Calculated properties

According to a mean-field microkinetic model on r2SCAN+rVV10//rev-vdW-DF2 (worse than guessing on published processes), Ru-on-Ru(0001) thermal ALD (CpRu(CO)2Et → NH3 → H2) (doses: 10 Pa for 2 s then 100 Pa for 10 s then 100 Pa for 10 s, with 5 s purges) (remark: this model missed its lab check; the model has no sink for the precursor's carbon, so any that stays limits growth; no growth of Ru, with solid C favoured; that may be false, as this functional puts deposition too far uphill; not yet steady) has a net areal density of Ru atoms added per cycle at 100 °C of 0.00 atoms/nm².